DFT results

r²SCAN-D4//ωB97X-D3(BJ) predicts that dissociative electron attachment to gas-phase CH<sub>3</sub>CF=CH<sub>2</sub> forming CH<sub>3</sub>CCH<sub>2</sub>⁻ + F (parent molecule: 2-fluoropropene) (remark: not checked against measurements) has a thermochemical threshold energy at 0 K of 4.76 eV.

harmonic transition-state theory on RPBE//rev-vdW-DF2 gives the reaction Al(CH3CH(CH2)CH3)3I* → Al(CH3CH(CH2)CH3)2I* + CH3CH(CH2)CH3* on Al-terminated γ-TiAl(110) a log10 of the forward rate constant in s⁻¹ (200 °C) of 5.9, a log10 of the forward rate constant in s⁻¹ (300 °C) of 7.0, a log10 of the forward rate constant in s⁻¹ (400 °C) of 7.8 and a log10 of the backward rate constant in s⁻¹ (300 °C, per site at unit coverages) of 6.1.

transition-state theory on r²SCAN+rVV10 gives the reaction O-H* + Ir(acac)3 → O-Ir(acac)2* + Hacac (Ir(acac)3 = tris(acetylacetonato)iridium) at a full inhibitor layer of (dimethylamino)trimethylsilane (bound by SiMe3(NMe2) + H* → SiC3H9* + C2H7N; 2.8 per nm²), less one molecule per cell, on amorphous SiO<sub>2</sub> with 4.1×10¹⁴ OH/cm² (1.45 nm² periodic slab, gas held at 10 Pa) (remark: not checked against measurements; from a constrained structure, not a true saddle; one patch of a glass that a learned potential made; the slab has a lower form; the top may be a constrained point on the way into the layer; with estimated vibrations) a Arrhenius activation energy of the reaction from the adsorbed state (250 °C) of 1.98 eV, a log10 of the prefactor of the reaction from the adsorbed state in s⁻¹ (250 °C) of 10.5, a log10 of the rate constant of the reaction from the adsorbed state in s⁻¹ (250 °C) of -8.5, a log10 of the reverse rate constant in s⁻¹ (250 °C) of 5.1 and a log10 of the reaction probability per collision (250 °C) of -20.8.

ωB97M-V gives the gas-phase reaction InI3 + H2O → InI2(OH) + HI (remark: not checked against measurements; the saddle lies below the separated products; the barrier from the reactants' complex may be much higher) an activation enthalpy at 298 K (one step, from separated reactants) of 79.6 kJ/mol, a Gibbs energy of activation at 298 K and 1 bar (one step, from separated reactants) of 117 kJ/mol, a Gibbs energy of activation at 500 K and 1 bar (one step, from separated reactants) of 143 kJ/mol, a Gibbs energy of activation at 700 K and 1 bar (one step, from separated reactants) of 169 kJ/mol and an activation entropy at 298 K and 1 bar (one step, from separated reactants) of -125 J/(mol K).

r²SCAN molecular dynamics predicts that the Ge primary knock-on atom (PKA) in ordered Si<sub>0.5</sub>Ge<sub>0.5</sub> (space group F-43m, no. 216) (single 13.1 eV recoil event, 4 Si nearest neighbours, 144-atom supercell at 0 K, initial velocity ~3° from [111] and 68° from the vector to one of those neighbours, aimed to miss the Si atom 4.1 Å ahead by 2.1 Å) has a distance of the struck atom from its site (at 6.85 fs) of 0.40 Å, a distance of the struck atom from its site (at 8.8 fs) of 0.51 Å, a distance of the struck atom from its site (at 12.8 fs) of 0.74 Å, a distance of the struck atom from its site (at 19.03 fs) of 1.07 Å, a distance of the struck atom from its site (at 27.81 fs) of 1.52 Å and a distance of the struck atom from its site (at 39.89 fs) of 2.07 Å.

RPBE-D3//r²SCAN+rVV10 predicts that SiH<sub>4</sub>/Ge(111)-(2×2) adatom/rest-atom reconstruction (bare) (non-dissociative adsorption, θ = 0.60 nm⁻²) (remark: the same calculation in r2SCAN+rVV10 missed its lab check) has an adsorption energy (negative if bound) of -0.23 eV.

r²SCAN+rVV10 predicts that the etch step (*N)2(*NH)SnF + HF(g) + H2O(g) → (*N)2SnF2···*NH2 + H2O(g) (HF adding across the Sn-N back bond (to *NH), with H2O as the proton's relay; Sn in place of the reacting Si atom) on (0001) face of beta-Si<sub>3</sub>N<sub>4</sub> carrying 6.0 NH<sub>2</sub> and 6.0 NH groups per square nanometer (lateral cell size: 1.50 nm²) has a zero-point correction to the activation barrier (from the adsorbed state) of -0.12 eV, a zero-point correction to the transition-state energy (relative to the separated reactants) of 0.07 eV, a zero-point correction to the co-adsorption energy of both molecules before reaction of 0.19 eV and a zero-point correction to the reaction energy (from the separated reactants to the separated products) of 0.14 eV.

PBEsol + non-self-consistent spin-orbit coupling on rescaled r²SCAN geometries gives an unsupported nanowire of diameter 1 nm with its axis along [100], made of Ir (space group Fm-3m, no. 225) (21 atoms per period) a density of states at the Fermi level of 1.13 states/(eV atom).